DFT results

Pd2Ni7Sn3 (P3m1)
functional: PBEsol
density of states within about 0.4 eV of the Fermi energy: 0.734 states/eV per atom

MnCaN2 (P63/mmc, no. 194), non-spin-polarized
functional: rSCAN
density of states within about 0.4 eV of the Fermi energy: 0.972 states/eV per atom

Zr4S5SeTe2 (P3m1, no. 156), under 2 GPa
functional: PBE+D3(BJ)
density of states within about 0.4 eV of the Fermi energy: 0.488 states/eV per atom

TaW3S8 (Pmm2)
functional: PBE+D3(BJ)
remark: doubtful
density of states within about 0.4 eV of the Fermi energy: 0.220 states/eV per atom

Pt5Rh2Ru7 (P3m1, no. 156), ε_biax = +0.8% in the (10-10) plane
functional: PBEsol
density of states within about 0.4 eV of the Fermi energy: 1.185 states/eV per atom
energy difference ΔE with respect to the unstrained lattice: 2.905 meV/atom
average of the two in-plane principal stresses (tension taken as positive): 4.216 GPa

Mn4ZrHf (P63mc, no. 186), non-spin-polarized
functional: LDA
density of states within about 0.4 eV of the Fermi energy: 1.345 states/eV per atom

Co2BaAsPO8 (R3, no. 146)
functional: revPBE
remark: doubtful
density of states within about 0.4 eV of the Fermi energy: 0.339 states/eV per atom
spin polarization near EF: -99.91 %

ZnCuO2 (F-43m, no. 216)
functional: PBE
density of states within about 0.4 eV of the Fermi energy: 0.692 states/eV per atom
E − E(P-4m2 ordering): -17.12 meV/atom

Ir3Ge7-type Mo3Sb7, under 2 GPa
functional: r²SCAN
remark: doubtful
density of states within about 0.4 eV of the Fermi energy: 0.688 states/eV per atom

Mo3WN4 (P-3m1, no. 164)
functional: LDA
density of states within about 0.4 eV of the Fermi energy: 0.384 states/eV per atom
E − E(P-6m2 ordering): -38.56 meV/atom

AlBP2 (C2/m, no. 12), under uniaxial strain of +2% in the [010] direction, other dimensions fixed
functional: rev-vdW-DF2
density of states within about 0.4 eV of the Fermi energy: 0.083 states/eV per atom
energy difference ΔE with respect to the unstrained lattice: 4.454 meV/atom
uniaxial stress (tension positive): 4.662 GPa

HfZrTiN3 (C2/m), -0.5% biaxial strain in the (001) plane
functional: PBEsol
density of states within about 0.4 eV of the Fermi energy: 0.306 states/eV per atom
energy difference ΔE with respect to the unstrained lattice: 0.918 meV/atom
average of the two in-plane principal stresses (tension taken as positive): -2.615 GPa

MoZrHf2N4 (P-6m2, no. 187), P-6m2-ordered, unlike-pair fraction 14%
functional: TPSS
density of states within about 0.4 eV of the Fermi energy: 0.421 states/eV per atom

Nb4C3Si MAX phase, -2% strain applied along the [0001] axis
functional: r²SCAN
remark: doubtful
density of states within about 0.4 eV of the Fermi energy: 0.349 states/eV per atom
energy difference ΔE with respect to the unstrained lattice: 4.580 meV/atom

Ba (Im-3m, no. 229)
functional: optB86b-vdW
density of states within about 0.4 eV of the Fermi energy: 1.408 states/eV per atom
directionally averaged bare plasma frequency: 3.074 eV
ρ × λ (directional average): 22.44 10⁻¹⁶ Ω m²

WNbTe4 (Pmn21, no. 31), ε_biax = -1.2% in the (100) plane
functional: PBE
density of states within about 0.4 eV of the Fermi energy: 0.361 states/eV per atom

CsCl-type HgMn
functional: LDA
density of states within about 0.4 eV of the Fermi energy: 0.634 states/eV per atom
largest local spin magnetic moment μ_spin: 3.408 μ_B
lab value: ordered moment 3.7 μB (powder, for Mn, neutron diffraction)

Ti7CN6 (R-3m, no. 166), -3.6% strain applied along the [1-100] axis
functional: WC
density of states within about 0.4 eV of the Fermi energy: 0.374 states/eV per atom

Fe3Ru3Y2Si4 (P2/m, no. 10)
functional: revPBE+U
density of states within about 0.4 eV of the Fermi energy: 0.775 states/eV per atom
spin polarization near EF: -36.81 %
largest local spin magnetic moment μ_spin: 1.493 μ_B

MoSn3S8 (R-3m), +2.4% biaxial strain in the (0001) plane
functional: PBE
density of states within about 0.4 eV of the Fermi energy: 0.488 states/eV per atom
energy difference ΔE with respect to the unstrained lattice: 5.379 meV/atom
average of the two in-plane principal stresses (tension taken as positive): 1.506 GPa

MoW2TaSe8 (P-6m2, no. 187)
functional: rSCAN
density of states within about 0.4 eV of the Fermi energy: 0.190 states/eV per atom

AlB5As6 (Amm2, no. 38), under 0.5 GPa
functional: LDA
remark: doubtful
density of states within about 0.4 eV of the Fermi energy: 0.074 states/eV per atom

CoIr7Hf4 (C2/m, no. 12)
functional: r²SCAN
density of states within about 0.4 eV of the Fermi energy: 0.939 states/eV per atom

Cu6Sn5 (C2/c), -1% biaxial strain in the (001) plane
functional: PBEsol
density of states within about 0.4 eV of the Fermi energy: 0.326 states/eV per atom
energy difference ΔE with respect to the unstrained lattice: 2.126 meV/atom
average of the two in-plane principal stresses (tension taken as positive): -1.778 GPa